Ag2S in P212121 / PET-OMAD-S (machine-learned potential) / shear modulus (Hill average) 17.66 GPa / Young's modulus (Hill average) 49.74 GPa / Poisson's ratio (Hill average) 0.409 / longitudinal speed of sound in a polycrystal 3.803 km/s / transverse speed of sound in a polycrystal 1.495 km/s / elastic Debye temperature 194.8 K [measured: Ag2S (α, monoclinic, P21/c): Debye temperature 70 K]
orthorhombic barium copper phosphide BaCu$_{4}$P$_{2}$ in Cmmm / MACE-MPA-0 (machine-learned potential) / shear modulus (Hill average) 30.64 GPa / Young's modulus (Hill average) 79.34 GPa / Poisson's ratio (Hill average) 0.295 / longitudinal speed of sound in a polycrystal 4.183 km/s / transverse speed of sound in a polycrystal 2.256 km/s / elastic Debye temperature 286.8 K
ZrCuInAl in Pmmm / PET-MAD-S 1.6 (machine-learned potential) / shear modulus (Hill average) 59.89 GPa / Young's modulus (Hill average) 150.0 GPa / Poisson's ratio (Hill average) 0.253 / longitudinal speed of sound in a polycrystal 5.081 km/s / transverse speed of sound in a polycrystal 2.923 km/s / elastic Debye temperature 371.8 K
tetragonal gallium telluride Ga$_{2}$Te$_{5}$ in I4/m / PBEsol / shear modulus (Hill average) 19.90 GPa / Young's modulus (Hill average) 46.18 GPa / elastic constant C11 49.79 GPa / elastic constant C12 1.88 GPa / elastic constant C13 9.63 GPa / elastic constant C33 65.84 GPa
monoclinic lutetium gallium selenide LuGaSe$_{2}$ in Pm / MACE-MPA-0 (machine-learned potential) (remark: doubtful) / shear modulus (Hill average) 35.15 GPa / Young's modulus (Hill average) 88.97 GPa / Poisson's ratio (Hill average) 0.266 / longitudinal speed of sound in a polycrystal 3.833 km/s / transverse speed of sound in a polycrystal 2.166 km/s / elastic Debye temperature 254.8 K
tetragonal LiNa$_{2}$OCl in P4/mmm / PET-MAD-S 1.6 (machine-learned potential) / shear modulus (Hill average) 37.13 GPa / Young's modulus (Hill average) 86.35 GPa / elastic constant C11 93.08 GPa / elastic constant C12 13.55 GPa / elastic constant C13 12.03 GPa / elastic constant C33 125.7 GPa
CsRbSn2O3 in R-3m / SevenNet-l3i5 (machine-learned potential) / shear modulus (Hill average) 14.34 GPa / Young's modulus (Hill average) 35.73 GPa / elastic constant C11 63.36 GPa / elastic constant C12 20.26 GPa / elastic constant C13 8.35 GPa / elastic constant C33 29.46 GPa
A15 IrMo$_{3}$ / PET-OMAD-S (machine-learned potential) / shear modulus (Hill average) 99.33 GPa / Young's modulus (Hill average) 266.6 GPa / elastic constant C11 484.9 GPa / elastic constant C12 179.2 GPa / elastic constant C44 73.93 GPa / Poisson's ratio (Hill average) 0.342
rhombohedral Sr$_{3}$GeN$_{3}$ in R$\bar{3}$ / PET-MAD-S 1.6 (machine-learned potential) / shear modulus (Hill average) 39.45 GPa / Young's modulus (Hill average) 99.37 GPa / elastic constant C11 134.7 GPa / elastic constant C12 41.46 GPa / elastic constant C13 49.16 GPa / elastic constant C33 83.50 GPa
Sn7Ge6Si3 in Pm / SevenNet-l3i5 (machine-learned potential) / shear modulus (Hill average) 18.95 GPa / Young's modulus (Hill average) 51.03 GPa / Poisson's ratio (Hill average) 0.346 / Vickers hardness (empirical estimate) 2.862 GPa / longitudinal speed of sound in a polycrystal 3.985 km/s / transverse speed of sound in a polycrystal 1.932 km/s
In3GaSb4 in I-42m / r2SCAN / shear modulus (Hill average) 24.90 GPa / Young's modulus (Hill average) 63.31 GPa / elastic constant C11 68.70 GPa / elastic constant C12 34.67 GPa / elastic constant C13 34.92 GPa / elastic constant C33 68.94 GPa
tetragonal InAsO$_{4}$ in I$\bar{4}$ / PBEsol / shear modulus (Hill average) 5.91 GPa / Young's modulus (Hill average) 15.70 GPa / elastic constant C11 34.47 GPa / elastic constant C12 5.41 GPa / elastic constant C13 13.48 GPa
CaPtAs2O8 in C2/m / PBEsol / shear modulus (Hill average) 37.37 GPa / Young's modulus (Hill average) 94.09 GPa / Poisson's ratio (Hill average) 0.259 / longitudinal speed of sound in a polycrystal 4.579 km/s / transverse speed of sound in a polycrystal 2.613 km/s
Ba₂OBrI in C2/m, #12 / PBEsol / shear modulus (Hill average) 3.87 GPa / Young's modulus (Hill average) 10.71 GPa / Poisson's ratio (Hill average) 0.382 / longitudinal speed of sound in a polycrystal 2.139 km/s / transverse speed of sound in a polycrystal 0.934 km/s
orthorhombic In$_{3}$P$_{2}$As in Imm2 / PBEsol / shear modulus (Hill average) 30.33 GPa / Young's modulus (Hill average) 78.36 GPa / Poisson's ratio (Hill average) 0.292 / Vickers hardness (empirical estimate) 4.579 GPa / longitudinal speed of sound in a polycrystal 4.514 km/s
TeSeO4 in C2221 / PBEsol / shear modulus (Hill average) 17.49 GPa / Young's modulus (Hill average) 44.96 GPa / highest zone-centre vibration of the computed cell 770.7 cm⁻¹ / Poisson's ratio (Hill average) 0.285 / longitudinal speed of sound in a polycrystal 3.316 km/s / transverse speed of sound in a polycrystal 1.818 km/s
triclinic TaAg$_{2}$AsO$_{6}$ in P$\bar{1}$ / PBEsol / shear modulus (Hill average) 21.90 GPa / Young's modulus (Hill average) 59.08 GPa / Poisson's ratio (Hill average) 0.349 / longitudinal speed of sound in a polycrystal 3.792 km/s / transverse speed of sound in a polycrystal 1.827 km/s
trigonal cesium lead gallium chloride CsPbGaCl$_{6}$ in P312 / MACE-MPA-0+D3(BJ) (machine-learned potential) / shear modulus (Hill average) 3.45 GPa / Young's modulus (Hill average) 9.64 GPa / elastic constant C11 25.19 GPa / elastic constant C12 20.86 GPa / elastic constant C13 11.84 GPa / elastic constant C33 15.63 GPa
In3Ga5N8 in P3m1 / PET-OMat-S (machine-learned potential) / shear modulus (Hill average) 78.52 GPa / Young's modulus (Hill average) 199.2 GPa / elastic constant C11 252.0 GPa / elastic constant C12 90.11 GPa / elastic constant C13 76.96 GPa / elastic constant C33 299.3 GPa
rhombohedral cesium lithium phosphide CsLi$_{2}$P in R$\bar{3}$m / PET-MAD-S 1.6 (machine-learned potential) / shear modulus (Hill average) 14.77 GPa / Young's modulus (Hill average) 36.27 GPa / elastic constant C11 70.10 GPa / elastic constant C12 11.20 GPa / elastic constant C13 2.41 GPa / elastic constant C33 38.69 GPa
orthorhombic TaCu$_{3}$S$_{2}$Te$_{2}$ in Cmm2 / PET-OMat-S (machine-learned potential) / shear modulus (Hill average) 21.39 GPa / Young's modulus (Hill average) 53.10 GPa / Poisson's ratio (Hill average) 0.241 / longitudinal speed of sound in a polycrystal 3.232 km/s / transverse speed of sound in a polycrystal 1.888 km/s / elastic Debye temperature 216.4 K
monoclinic ordered Sn$_{0.5}$Si$_{0.5}$O$_{2}$ in P2/c / PBEsol / shear modulus (Hill average) 123.2 GPa / Young's modulus (Hill average) 314.9 GPa / Poisson's ratio (Hill average) 0.279 / longitudinal speed of sound in a polycrystal 8.161 km/s / transverse speed of sound in a polycrystal 4.521 km/s
trigonal rubidium sodium copper selenide RbNaCu$_{2}$Se$_{2}$ in P$\bar{3}$m1 / PBEsol / shear modulus (Hill average) 23.56 GPa / Young's modulus (Hill average) 59.33 GPa / elastic constant C11 113.1 GPa / elastic constant C12 46.15 GPa / elastic constant C13 16.23 GPa / elastic constant C33 42.30 GPa
orthorhombic ZnCaLi$_{2}$Rb$_{2}$Se$_{4}$ in C222 / MACE-MPA-0+D3(BJ) (machine-learned potential) / shear modulus (Hill average) 12.54 GPa / Young's modulus (Hill average) 31.81 GPa / Poisson's ratio (Hill average) 0.269 / longitudinal speed of sound in a polycrystal 3.238 km/s / transverse speed of sound in a polycrystal 1.821 km/s / elastic Debye temperature 202.0 K